Simulation summary

## Co3NiSi8 (Pmmm, No. 47)
PBE results
near-Fermi-level density of states (DOS, window half-width ≈ 0.4 eV): 0.277 states/eV per atom

## white tin (Sn)
PW91 results
near-Fermi-level density of states (DOS, window half-width ≈ 0.4 eV): 0.509 states/eV per atom

## Nb4S6SeTe (P3m1, No. 156)
GFN1-xTB (tight binding) results
near-Fermi-level density of states (DOS, window half-width ≈ 0.4 eV): 1.036 states/eV per atom

## VPt2Si3 (Pmc21), +1.2% biaxial strain in the (001) plane
r2SCAN results
near-Fermi-level density of states (DOS, window half-width ≈ 0.4 eV): 0.344 states/eV per atom
total energy per atom referenced to zero strain: 4.566 meV per atom
mean biaxial stress (tension positive): 4.233 GPa

## K4P3 (Cmcm), on the lattice of K4As3
PBEsol results
near-Fermi-level density of states (DOS, window half-width ≈ 0.4 eV): 0.262 states/eV per atom

## PbSi6C4Ge3 (R3m, No. 160), at the lattice parameters of SnSi6C4Ge3
PBE results
near-Fermi-level density of states (DOS, window half-width ≈ 0.4 eV): 0.250 states/eV per atom

## MnO2 (Pa-3), no spin
rSCAN results
remark: doubtful
near-Fermi-level density of states (DOS, window half-width ≈ 0.4 eV): 1.121 states/eV per atom

## Hf3Mo3C2N4 (P-3m1, No. 164)
PBEsol results
near-Fermi-level density of states (DOS, window half-width ≈ 0.4 eV): 0.450 states/eV per atom

## Nb4AlTe8 (F-43m, No. 216), under biaxial strain of +3% in the (111) plane, other dimensions fixed
r2SCAN results
near-Fermi-level density of states (DOS, window half-width ≈ 0.4 eV): 0.489 states/eV per atom

## Ru2Ir5Co5 (P3m1)
r2SCAN results
near-Fermi-level density of states (DOS, window half-width ≈ 0.4 eV): 0.984 states/eV per atom
spin polarization P close to the Fermi level: -7.01 %
max. atomic spin moment ms: 2.087 μ_B

## Ba4ScSbTa2O12 (P4/mmm), -2% uniaxial strain along [110]
PBEsol results
near-Fermi-level density of states (DOS, window half-width ≈ 0.4 eV): 0.138 states/eV per atom
total energy per atom referenced to zero strain: 5.209 meV per atom
applied uniaxial stress (σ > 0 for tension): -5.978 GPa

## TaNBr (P3m1, No. 156), under 4.5 GPa pressure
r2SCAN+rVV10 results
near-Fermi-level density of states (DOS, window half-width ≈ 0.4 eV): 0.378 states/eV per atom

## HfZr3W2N6 (P-3m1)
PBE results
near-Fermi-level density of states (DOS, window half-width ≈ 0.4 eV): 0.405 states/eV per atom

## V2S5 (Pbam, No. 55), under 10 GPa pressure
PBEsol results
near-Fermi-level density of states (DOS, window half-width ≈ 0.4 eV): 0.621 states/eV per atom
spin polarization P close to the Fermi level: 15.81 %
max. atomic spin moment ms: 0.560 μ_B

## WHf3O8 (Cmmm, No. 65)
RPBE results
remark: doubtful: the average over energy may be far from the value at the Fermi level itself, and can even change the other way
near-Fermi-level density of states (DOS, window half-width ≈ 0.4 eV): 0.529 states/eV per atom

## HfMoO4 (P21/c, No. 14)
PBE results
near-Fermi-level density of states (DOS, window half-width ≈ 0.4 eV): 0.278 states/eV per atom
spin polarization P close to the Fermi level: 76.67 %
max. atomic spin moment ms: 1.058 μ_B